| compound | space group | system | measured | method | electron affinity [eV] |
|---|---|---|---|---|---|
| GaP | - | (110) surface plane, 3.8 Å film | electron affinity = 3.45 eV (single crystal, (110) face, cleaved surface, approximate preliminary value, photoemission) | PBEsol+D3(BJ) | 3.86 |
| WSe2 | - | two-dimensional structure | - | PBE | 3.25 |
| GeSi3 | P3m1 | (11-20) surface plane, 5.8 Å film, hydrogen-capped | - | PBE | 2.99 |
| MgZnI4 | P2/m | two-dimensional structure, 2 layers | - | PBEsol+D3(BJ) | 4.05 |
| zinc-blende AlP | F-43m | (110) surface, 9.7 Å film | - | HSE06@PBE | 4.45 |
| In2GaN3 | Cmc2_1 | (100) surface plane, 10.4 Å film | - | PBE | 4.66 |
| Pb5S3Se2 | Immm | (010) surface plane, 6.1 Å film | - | TPSS | 2.80 |
| Cd2ZnS3 | C2 | (100) surface plane, 12.0 Å film | - | PBEsol | 4.34 |